Computed values

- As$_2$CuSb (I$\bar{4}$2d), +3% equibiaxial strain in (001), other strain components zero: DFT (PBEsol) average DOS within approximately ±0.2 eV of the Fermi level 0.184 states/eV per atom, total energy per atom referenced to zero strain 18.32 meV per atom, average in-plane normal stress (+ tensile, − compressive) 3.879 GPa
- NbW3S5Te3 (P3m1), +1.5% biaxial strain in the (0001) plane: TM average DOS within approximately ±0.4 eV of the Fermi level 0.266 states/eV per atom
- Pb2STe (Cmmm): PET-OMat-S (machine-learned potential) energy relative to the ordered I41/amd structure -20.74 meV per atom
- HfRhAgSn (F-43m), on the lattice of TiRhAgSn: r2SCAN+SOC theoretical electronic band gap 0.00 eV
- PbRe$_3$ (P4mm): DFT (r2SCAN) E$_{form}$ 0.98 eV/atom
- Ge$_3$S$_2$Te$_4$ (P3m1), at a pressure of 4 GPa: r2SCAN+rVV10 cell length a 3.596 Å, length of lattice vector c 18.45 Å, density ρ 6.369 g/cm³, mean NN distance 2.633 Å, shortest Ge–neighbor distance in the first coordination shell 2.461 Å, maximum first-shell bond length around germanium 2.774 Å
- Rb2ScSbSe4 (P2/m): DFT (PBEsol) static ε$_r$ 22.7
- Ge$_2$Nb$_3$SiV$_3$ (P$\bar{6}$2m), at a pressure of 5 GPa: DFT (PBEsol) cell length a 6.713 Å, length of lattice vector c 3.347 Å, density ρ 7.688 g/cm³, mean NN distance 2.509 Å, shortest V–neighbor distance in the first coordination shell 2.385 Å, maximum first-shell bond length around vanadium 2.943 Å
- BIn$_2$Pd$_6$ (Fm$\bar{3}$m): DFT (PBEsol) density ρ 10.93 g/cm³, mean NN distance 2.247 Å, cell length a 8.113 Å, average distance from the In site to its 12 nearest neighbors 2.869 Å
- C$_8$H$_{16}$N$_2$O$_8$S$_2$ (P$\bar{1}$), at a pressure of 1.5 GPa: DD-r2SCANH theoretical electronic band gap 6.55 eV
- SnV$_2$ (I4/mmm), (001) plane strained biaxially by +4.5%: DFT (LDA) average DOS within approximately ±0.2 eV of the Fermi level 0.627 states/eV per atom, mean Fermi speed 2.875 10⁵ m/s
- La3SnN2 (I4/mmm), at 3 GPa: DFT (PBEsol) atomic volume 23.0 Å³/atom